compound	symmetry	functional	result
Pt(NH3)2(OH)Cl·H2O	P21/c	r2SCAN+rVV10	hole mass (at 19° from the normal to the ab plane) 29 m_e; hole mass (along b) 42 m_e
vanadium(IV) oxide	Pbca	r2SCAN+U	hole mass (along c) 1.1 m_e; hole mass (along a) 3.5 m_e; hole mass (along b) 4.9 m_e
barium indium oxide	Pmm2	r2SCAN	hole mass (along b) 0.50 m_e; hole mass (along a) 0.73 m_e
Cs3Rb4KF8	R-3m	r2SCAN	hole mass (in the ab plane) 3.5 m_e; hole mass (along c) 3.6 m_e
Cu2Br3Cl	C2/m	r2SCAN+rVV10	hole mass (along b) 0.33 m_e
AgBi2F8	C2/m	r2SCAN	hole mass (along c) 2.5 m_e; hole mass (along b) 2.6 m_e; hole mass (normal to the bc plane) 34 m_e
K4La3PrSe8	R-3m	r2SCAN+rVV10	hole mass (in the ab plane) 0.81 m_e; hole mass (along c) 2.9 m_e
Gd2Si4CN6	P2_1/c	r2SCAN	hole mass (along a) 1.8 m_e; hole mass (along b) 2.1 m_e; hole mass (normal to the ab plane) 20 m_e
CsLuS2	P6_3/mmc	r2SCAN+rVV10	hole mass (in the ab plane) 0.75 m_e; hole mass (along c) 11 m_e
CsCrTe2	R3m	r2SCAN+rVV10	hole mass (in the ab plane) 0.61 m_e
K3CrBr6	P21/c	r2SCAN+U+rVV10	hole mass (normal to the ab plane) 6.4 m_e; hole mass (along a) 18 m_e; hole mass (along b) 18 m_e
claudetite (arsenious oxide)	P2_1/c	r2SCAN+rVV10	hole mass (normal to the ab plane) 2.2 m_e; hole mass (along b) 2.3 m_e; hole mass (along a) 3.1 m_e
Zr(SO4)2	Pnma	r2SCAN	hole mass (along b) 4.3 m_e; hole mass (along a) 12 m_e; hole mass (along c) 16 m_e
Mg14FeCrO16	Pmmm	r2SCAN+U	hole mass (along a) 5.5 m_e; hole mass (along c) 29 m_e
Ba4PdO6	R-3c	r2SCAN	hole mass (in the ab plane) 1.8 m_e; hole mass (along c) 1.2 m_e
NaCoScCl6	P-31c	r2SCAN+U	hole mass (in the ab plane) 5.3 m_e; hole mass (along c) 22 m_e
BiCoPa2O8	I-4	r2SCAN+U	hole mass (in the ab plane) 0.81 m_e
K2EuSi4O10F	P2_1/m	r2SCAN	hole mass (along b) 36 m_e
Rb3Sc2F9	R-3c	r2SCAN	hole mass (in the ab plane) 20 m_e; hole mass (along c) 5.3 m_e
RbMgAsO4·6H2O	Pmn21	r2SCAN+rVV10	hole mass (along b) 7.5 m_e; hole mass (along a) 48 m_e
K3NaSi4	P2_1/c	r2SCAN	hole mass (at 4° from a) 0.58 m_e; hole mass (along b) 4.1 m_e; hole mass (at 4° from the normal to the ab plane) 6.4 m_e
Cs2Mo2O7	C2/m	r2SCAN+rVV10	hole mass (along b) 1.7 m_e; hole mass (at 2° from [10−1]) 12 m_e; hole mass (at 20° from [101]) 27 m_e
Li2Ca3Br8	Cmce	r2SCAN+rVV10	hole mass (along b) 0.86 m_e; hole mass (along c) 4.0 m_e; hole mass (along a) 30 m_e
Cs2RuI2F4	C2/m	r2SCAN+rVV10	hole mass (at 23° from [101]) 1.5 m_e; hole mass (along b) 1.7 m_e; hole mass (at 5° from [10−1]) 8.0 m_e
Li2TaO3	C2/m	r2SCAN	hole mass (along b) 1.4 m_e; hole mass (at 11° from the normal to the bc plane) 1.4 m_e; hole mass (at 11° from c) 8.2 m_e
Rb2(O2)Br	C2/m	r2SCAN+rVV10	hole mass (along b) 3.4 m_e; hole mass (at 3° from a) 19 m_e
PbPdCl4	I-4m2	r2SCAN+rVV10	hole mass (in the ab plane) 1.4 m_e; hole mass (along c) 0.79 m_e
CsK2CuO2	Pnnm	r2SCAN	hole mass (along a) 9.0 m_e; hole mass (along c) 12 m_e; hole mass (along b) 18 m_e
YScGe2O7	C2	r2SCAN	hole mass (at 8° from [10−1]) 1.2 m_e; hole mass (at 11° from [101]) 5.6 m_e; hole mass (along b) 6.9 m_e
Ni2Al2Se5	P-3m1	r2SCAN+rVV10	hole mass (in the ab plane) 0.84 m_e
C5H8Cl3MnNO	P2_1/c	r2SCAN+rVV10	hole mass (along b) 2.1 m_e; hole mass (at 14° from the normal to the ab plane) 47 m_e
Ba3Ga2Te6	C2/c	r2SCAN+rVV10	hole mass (at 8° from the normal to the ab plane) 0.39 m_e; hole mass (along b) 1.2 m_e; hole mass (at 8° from a) 1.4 m_e